Within DFT (PBEsol), frankdicksonite (BaF2) is found to have an incompressibility of 63 GPa. Experiment gives it a bulk modulus of 55.52 GPa (fluorite, single crystal, 295 K, adiabatic, from single-crystal constants, ultrasonic pulse).
TaNb2 [I4/mmm, #139] was studied in DFT (r2SCAN), where its incompressibility equals 185 GPa.
cubic RuTe2 was studied in PET-OMAD-S (machine-learned potential), where its incompressibility equals 111 GPa.
CuIr [P4/mmm, #123] was studied in DFT (PBEsol), where its incompressibility equals 260 GPa.
Within DFT (PBEsol), Al2PSb [P-4m2] is found to have an incompressibility of 67 GPa.
Within PET-OMAD-S (machine-learned potential), SrZn2As2 [P-3m1, #164] is found to have an incompressibility of 58 GPa.
TiMoN [I41md] was studied in DFT (r2SCAN), where its incompressibility equals 228 GPa.
T2-MgAl2C2 (-0.8% (11-20) biaxial strain) was studied in DFT (PBEsol), where its incompressibility equals 145 GPa.